DFT results

| crystal | case | theory | remark | result |
|---|---|---|---|---|
| formation of Al(N(CH3)2)2Br* and TiBr3* from Al(N(CH3)2)2* and TiBr4* on the Al termination of γ-TiAl(110) | - | rev-vdW-DF2 | this method puts whole depositions too far uphill | reaction energy for separately adsorbed reactants and products 0.02 eV |
| reaction Al(C2H5)2(Cp)* → Al(C2H5)(Cp)* + C2H5* on Al/Co-terminated CoAl(110) | - | r²SCAN+rVV10//rev-vdW-DF2 | this method puts whole depositions too far uphill; the slab's lower magnetic state isn't used | reaction energy for separately adsorbed reactants and products -0.44 eV |
| reaction Al(N(CH3)2)2(Cp)* → Al(N(CH3)2)(Cp)* + N(CH3)2* on Al-terminated Al3Ti(110) | - | r²SCAN+rVV10//rev-vdW-DF2 | this method puts whole depositions too far uphill | reaction energy for separately adsorbed reactants and products -0.45 eV |
| RhO2* dissociation to RhO* + O* at the (111) surface of rhodium | - | r²SCAN+rVV10//rev-vdW-DF2 | this method puts whole depositions too far uphill; the slab's lower magnetic state isn't used | reaction energy for separately adsorbed reactants and products 0.12 eV |
| surface reaction SiN(CH3)2(ads) + H(ads) → HN(CH3)2(ads) + Si(ads) on Si-terminated IrSi(011) (lattice parameters b < a < c) | - | RPBE//rev-vdW-DF2 | not checked against measurements | reaction energy for separately adsorbed reactants and products -0.36 eV |
| a-SiO2 with an OH site density of 4.1 sites/nm² | reaction Ru(tmm)(CO)3 → Ru(tmm)(CO)2* + CO (Ru(tmm)(CO)3 = tricarbonyl(trimethylenemethane)ruthenium) at a full inhibitor layer of 1,3-dimethylimidazol-2-ylidene (bound by IMe + H* → C5H9N2*; 0.7 per nm²), supercell area of 1.45 nm² | ωB97M-V//r²SCAN+rVV10 | not checked against measurements; one patch of a glass that a learned potential made; the slab has a lower form | ΔE, separated reactants → adsorbed products 0.09 eV; E(separated products) − E(separated reactants) 0.30 eV |
| the reaction CH2N(C)CH2* → CH2NC* + CH2* on Ni-terminated δ-Ni2Si(100) (axes b < a < c) | - | optB88-vdW//rev-vdW-DF2 | not checked against measurements | reaction energy for separately adsorbed reactants and products -0.31 eV |
| bond-breaking step COOH* → CO2* + H* on oxygen-precovered molybdenum (110), 10.7 O nm⁻² | A = 1.12 nm² | optB88-vdW//rev-vdW-DF2 | not checked against measurements; the layer rearranges into a lower form than its reference; the layer has a lower arrangement that the search missed | reaction energy for separately adsorbed reactants and products 0.48 eV |
| the reaction CH2* → CH* + H* on Ru/Si-terminated CsCl-type RuSi(110) | - | RPBE//rev-vdW-DF2 | not checked against measurements | reaction energy for separately adsorbed reactants and products 0.11 eV |
| the reaction H2* + I* → HI* + H* on Cu(111) | - | optB88-vdW//rev-vdW-DF2 | not checked against measurements | reaction energy for separately adsorbed reactants and products 1.27 eV |
| decomposition of chemisorbed or physisorbed SiH2I to surface-bound SiH2 and I on Co/Si-terminated CoSi(100) | - | RPBE//rev-vdW-DF2 | not checked against measurements | reaction energy for separately adsorbed reactants and products 0.15 eV |
| bare tungsten(110) | reaction Hf(NMe2)4 → Hf(NMe2)3* + NMe2* (Hf(NMe2)4 = tetrakis(dimethylamido)hafnium), supercell area of 1.13 nm² | rev-vdW-DF2//r²SCAN+rVV10 | not checked against measurements | ΔE, separated reactants → adsorbed products -3.63 eV |